Q: What does r²SCAN+U+rVV10 give for KMn2VCl8 (C2/m)?
A: The mean atomic volume is 25.0 Å³/atom.